With r²SCAN+rVV10, we obtain for o-HfO2 (Pbcn) (polar-phase (011) in-plane lattice, ε∥ = +2%, this phase in its lowest-energy epitaxial orientation) (remark: not checked against measurements) a ΔE relative to the polar Pca2_1 film of 85.6 meV per formula unit.